DFT results

crystal, space group, experimental value, functional, energy of formation [eV/atom]
Ba3Ru4Sn13, Pm-3n, -, r2SCAN meta-GGA, -0.30
Mg16NiTi15O48, R3, -, r2SCAN meta-GGA, -3.12
PtOsP8F24, R3m, -, HSE06+D3, -2.34
TiRh3Ga2, P-3m1, -, r2SCAN meta-GGA, -0.85
SnGe2O6, P42/mnm, -, r2SCAN meta-GGA, -1.80
K4Hf3Ti9N16, Pm, -, r2SCAN meta-GGA, -1.55
K2Ca5S2, P-3m1, -, r2SCAN+rVV10, -1.01
KSrSc6Au8Ge8, P3m1, -, r2SCAN meta-GGA, -0.72
NASICON-type magnesium titanium phosphate, -, -, HSE06 hybrid DFT, -2.71
Cu5CoAs2Se4, P-6m2, -, r2SCAN meta-GGA, -0.04
Ba3TiCo11As36, P-3, -, r2SCAN meta-GGA, -0.35
Sr23CuW7ReO48, P-1, -, r2SCANh, -2.87
Ti3Tc23Si3, R3m, -, r2SCAN meta-GGA, -0.26
Tl2Sr4O7, Cmcm, -, r2SCAN meta-GGA, -2.13
BeSi4O9, C2, -, r2SCAN meta-GGA, -2.99
MoO3 (molybdic oxide), P2_12_12_1, MoO3 (Pnma): formation enthalpy = -714 kJ/mol, r2SCAN meta-GGA, -2.06